the reaction CHCHO* → C2H2* + O* on Mo(321) | r²SCAN+rVV10//rev-vdW-DF2 (remark: the same calculation in rev-vdW-DF2 missed its lab check) | activation energy from the adsorbed reactant: 0.36 eV
C₂H₅* dissociation to C₂H₄* + H* at the (101̄5) surface of ruthenium | r²SCAN+rVV10//rev-vdW-DF2 (remark: the same calculation in rev-vdW-DF2 missed its lab check) | activation energy from the adsorbed reactant: 0.10 eV